DFT results

bare TiN(100) versus amorphous SiO2 with 4.1 OH per nm², initial uptake of MoCl5 after the inhibitor pyrrole (100 Pa; a layer with a one-molecule gap in each cell wherever it stays), precursor at 10 Pa
functional: transition-state theory on rev-vdW-DF2//r²SCAN+rVV10 (no better than guessing on published processes)
remark: this method missed its lab check on sticking probabilities; first steps on ideal surfaces, not a film's selectivity; one patch of a glass that a learned potential made; the slab has a lower form; this approach missed its lab check on selectivity; uptake on SiO2 is rough; uptake on TiN(100) may be too high
log10 of the uptake rate on TiN(100) over that on SiO2 (250 °C): 2.0
log10 of the uptake rate on TiN(100) over that on SiO2 (400 °C): 2.4